First-principles data

Compound	Space group	Case	Theory	Remark	Result
Si30B8O72 model of borosilicate glass with four B for every 15 Si	-	reaction B-O + HF → B-F + H-O of one molecule with one B-O bond, at one 1.38 Å bond picked for a low product, with the attacked B bonded to 3 O, and the leaving O to 2 B at an angle of 130° to the bond	r²SCAN+rVV10	the glass is a bond-switching model	zero-point correction to the energy of the molecule beside the bond before it reacts (relative to the free gas and the empty glass) 0.08 eV; zero-point correction to the transition-state energy (relative to the free gas and the empty glass) -0.03 eV; zero-point correction to the reaction energy (from the free gas and the empty glass) 0.11 eV
BN	F-43m	Si on B's site, with the pure elements as reservoirs	rev-vdW-DF2 with HSE06 band edges	not checked against measurements	formation energy with Fermi level in mid gap 3.16 eV; most stable charge with Fermi level in mid gap 1 e
O-transfer step from adsorbed CFO to the Ir(211) surface, CFO* → CF* + O*	-	-	optB88-vdW//rev-vdW-DF2	the same calculation in rev-vdW-DF2 missed its lab check	activation barrier from the adsorbed reactant 1.65 eV
N3Ta4	I4/mmm	Cu_i defect, an ordered alloy	r2SCAN meta-GGA	not checked against measurements	solution energy (against bulk Cu) 3.44 eV
reaction Mo((CH3)3CN)2Cl2(g) + CH3CH2OH(g) → Mo(s) + 2 CH3C(CH3)NH(g) + CH3CHO(g) + C2H4(g) + 2 HCl(g)	-	-	rev-vdW-DF2	this method missed its lab check, putting depositions too far uphill	electronic reaction energy 4.16 eV; reaction free energy with each gas at 1 bar (200 °C) 0.69 eV; reaction free energy with each gas at 1 bar (300 °C) 0.06 eV; reaction free energy with each gas at 1 bar (400 °C) -0.56 eV
GaPt3	P4/mbm	r2SCAN structure	PBEsol + Boltzmann transport with a constant mean free path	not checked against measurements	transverse orbital magnetoresistance Δρ/ρ (averaged over three axes, with field times mean free path at 100 T nm) 2.0 %; transverse orbital magnetoresistance Δρ/ρ (averaged over three axes, with field times mean free path at 1000 T nm) 51 %; longitudinal orbital magnetoresistance Δρ/ρ (averaged over three axes, with field times mean free path at 100 T nm) 0.99 %; longitudinal orbital magnetoresistance Δρ/ρ (averaged over three axes, with field times mean free path at 1000 T nm) 20 %
gas-phase dissociative electron attachment e⁻ + MgH(NMe2) → MgH + NMe2⁻	-	-	B2GP-PLYP-D3(BJ)//ωB97X-D3(BJ)	not checked against measurements	thermochemical threshold energy at 0 K 2.47 eV
gaseous Ir(cod)	-	name: (1,5-cyclooctadiene)iridium	ωB97M-V without VV10//ωB97X-D3(BJ)	-	dipole moment 0.11 D
the sublimation Ta4Cl16F4(s) → Ta4Cl16F4(g)	-	molecular crystal, space group I-4, 1 formula unit per primitive cell	rev-vdW-DF2	this method missed its lab check on differences between like compounds	change in zero-point energy on sublimation -2.6 kJ/mol
MoO2Cl2* dissociation to MoO2Cl* + Cl* over Si-precovered, Si-terminated tetragonal MoSi2(112) (16.9 adatoms/nm²)	-	1.24 nm² cell	r²SCAN+rVV10//rev-vdW-DF2	the same calculation in rev-vdW-DF2 missed its lab check on clean surfaces' barriers; the layer has a lower arrangement that the search missed; the surface itself rearranges; counts from the reactant's rearranged layer	energy of the transition state relative to the gas-phase reactant -2.42 eV; energy of the transition state less that on the clean surface, both relative to the gas 0.84 eV
aqueous [Ru(C5HF6O2)(H2O)4]²⁺	-	octahedral, doublet, ligand bound by 2 carbonyl O; ligand, in any protonation state: hexafluoroacetylacetonate	B3LYP-D4/C-PCM with no outer waters	-	highest harmonic wavenumber 3779 cm-1
gas-phase ligand exchange SiH(N(CH3)2)3 + AlH3 → SiH2(N(CH3)2)2 + AlH2(N(CH3)2)	-	-	ωB97X-D3(BJ)	-	Si-H distance (new bond in the first product) 1.49 Å; Si-H Mayer bond order (new bond in the first product) 0.94; Hirshfeld charge on the Si in the first product 0.38 e; Al-N distance (new bond in the second product) 1.77 Å; Al-N Mayer bond order (new bond in the second product) 1.20; Hirshfeld charge on the Al in the second product 0.49 e